Simulation summary

Fr2ZnFe(CN)6 (Fm-3m) was studied in DFT-r2SCAN, where its minimum carbon–nitrogen bond distance d_min equals 1.17 Å, its minimum iron–carbon bond distance d_min equals 1.88 Å, its minimum zinc–nitrogen bond distance d_min equals 2.14 Å and its minimum francium–nitrogen bond distance d_min equals 3.70 Å.
ScZrCu6 (Pmm2) was studied in DFT-r2SCAN, where its nearest-neighbour spacing d(Cu–Cu) equals 2.51 Å, its minimum scandium–copper bond distance d_min equals 2.67 Å and its minimum zirconium–copper bond distance d_min equals 2.69 Å.
Within DFT-r2SCAN, V2Se3 (P-1, no. 2) is found to have a minimum vanadium–selenium bond distance d_min of 2.45 Å.
kappa-phase Mo4Hf9As was studied in DFT-r2SCAN, where its nearest-neighbour spacing d(Mo–Mo) equals 2.71 Å, its minimum hafnium–arsenic bond distance d_min equals 2.72 Å and its minimum hafnium–molybdenum bond distance d_min equals 2.85 Å.
PtPdMg2 (Cmmm, no. 65) was studied in DFT-r2SCAN, where its minimum magnesium–palladium bond distance d_min equals 2.73 Å and its minimum magnesium–platinum bond distance d_min equals 2.73 Å.
Within DFT-r2SCAN, Zr2SeS2 (Immm, no. 71) is found to have a minimum zirconium–sulfur bond distance d_min of 2.56 Å and a minimum zirconium–selenium bond distance d_min of 2.70 Å.
Within DFT-r2SCAN, BiSc6P2Te3 (C2/m, no. 12) is found to have a minimum scandium–phosphorus bond distance d_min of 2.59 Å, a minimum scandium–tellurium bond distance d_min of 2.87 Å and a minimum scandium–bismuth bond distance d_min of 2.88 Å.
Tl5K3Br8 (R-3m, no. 166) was studied in r2SCAN+rVV10, where its minimum potassium–bromine bond distance d_min equals 3.26 Å and its minimum thallium–bromine bond distance d_min equals 3.29 Å.